DFT results

1. LaYRh2Ge4 (Immm): r2SCAN volume 19.6 Å³/atom
2. Sr₃Ce₂PaN₆ (C2/m): r2SCAN volume 17.2 Å³/atom
3. C₁₄H₁₂CdN₆O₆ (P2₁/c): r2SCAN+rVV10 volume 9.3 Å³/atom
4. CsZn₂PuBr₈ (R3̄): r2SCAN+U volume 34.3 Å³/atom
5. YPu5P6 (C2/m): r2SCAN volume 23.4 Å³/atom
6. TlAg2PdF8 (Cmmm): r2SCAN volume 15.6 Å³/atom
7. MgZnTe2 (Cm): r2SCAN+rVV10 volume 30.7 Å³/atom
8. TiCoNiRh (Pmmm): r2SCAN volume 12.5 Å³/atom